Computed values

| Formula | Space group | Method | Result |
|---|---|---|---|
| monoclinic Sr2Co(CO3)F5 | P21/c | r2SCAN+U | mean Bader basin volume V_Bader of Sr 16.4 Å3; mean Bader basin volume V_Bader of Co 6.9 Å3; mean Bader basin volume V_Bader of C 3.2 Å3; mean Bader basin volume V_Bader of O 14.7 Å3; mean Bader basin volume V_Bader of F 13.4 Å3 |
| cubic Sc6In2CO | Fm-3m | r2SCAN | mean Bader basin volume V_Bader of Sc 12.1 Å3; mean Bader basin volume V_Bader of In 38.8 Å3; mean Bader basin volume V_Bader of C 17.3 Å3; mean Bader basin volume V_Bader of O 12.9 Å3 |
| hexagonal BaPd2Cu3 | P6/mmm | r2SCAN | mean Bader basin volume V_Bader of Ba 23.4 Å3; mean Bader basin volume V_Bader of Pd 18.6 Å3; mean Bader basin volume V_Bader of Cu 15.1 Å3 |
| trigonal PbPtNpO6 | P-31c | r2SCAN | mean Bader basin volume V_Bader of Pb 22.1 Å3; mean Bader basin volume V_Bader of Pt 12.7 Å3; mean Bader basin volume V_Bader of Np 14.3 Å3; mean Bader basin volume V_Bader of O 14.5 Å3 |
| orthorhombic NbCrNi | Amm2 | r2SCAN | mean Bader basin volume V_Bader of Nb 15.1 Å3; mean Bader basin volume V_Bader of Cr 12.3 Å3; mean Bader basin volume V_Bader of Ni 13.3 Å3 |
| tetragonal Ta5W | P4/mmm | r2SCAN | mean Bader basin volume V_Bader of Ta 17.3 Å3; mean Bader basin volume V_Bader of W 19.5 Å3 |
| monoclinic LiInW2O8 | C2/c | r2SCAN | mean Bader basin volume V_Bader of Li 3.3 Å3; mean Bader basin volume V_Bader of In 11.4 Å3; mean Bader basin volume V_Bader of W 8.9 Å3; mean Bader basin volume V_Bader of O 13.2 Å3 |
| CaPd2Au5 | Pbam | r2SCAN | mean Bader basin volume V_Bader of Ca 11.3 Å3; mean Bader basin volume V_Bader of Pd 17.1 Å3; mean Bader basin volume V_Bader of Au 19.2 Å3 |
| hexagonal Ti4C3As | P63/mmc | r2SCAN | mean Bader basin volume V_Bader of Ti 8.4 Å3; mean Bader basin volume V_Bader of C 13.1 Å3; mean Bader basin volume V_Bader of As 20.6 Å3 |
| Zr10NiSnSb4 | I422 | r2SCAN | mean Bader basin volume V_Bader of Zr 17.7 Å3; mean Bader basin volume V_Bader of Ni 20.3 Å3; mean Bader basin volume V_Bader of Sn 26.4 Å3; mean Bader basin volume V_Bader of Sb 30.4 Å3 |
| Zr2Ni12P7 | P-6 | r2SCAN | mean Bader basin volume V_Bader of Zr 13.0 Å3; mean Bader basin volume V_Bader of Ni 10.3 Å3; mean Bader basin volume V_Bader of P 14.0 Å3 |
| U2Co3Ge | P63/mmc | r2SCAN | mean Bader basin volume V_Bader of U 18.2 Å3; mean Bader basin volume V_Bader of Co 12.2 Å3; mean Bader basin volume V_Bader of Ge 14.2 Å3 |
| monoclinic AgGeF5 | C2/c | r2SCAN | mean Bader basin volume V_Bader of Ag 20.3 Å3; mean Bader basin volume V_Bader of Ge 5.5 Å3; mean Bader basin volume V_Bader of F 14.6 Å3 |
| Sc2Zn15Al2 | R-3m | r2SCAN | mean Bader basin volume V_Bader of Sc 12.9 Å3; mean Bader basin volume V_Bader of Zn 15.5 Å3; mean Bader basin volume V_Bader of Al 14.4 Å3 |
| monoclinic Au2P3 | C2/m | r2SCAN | mean Bader basin volume V_Bader of Au 22.3 Å3; mean Bader basin volume V_Bader of P 17.1 Å3 |
| trigonal Sr2RuGa6 | P-3m1 | r2SCAN | mean Bader basin volume V_Bader of Sr 18.3 Å3; mean Bader basin volume V_Bader of Ru 22.9 Å3; mean Bader basin volume V_Bader of Ga 20.6 Å3 |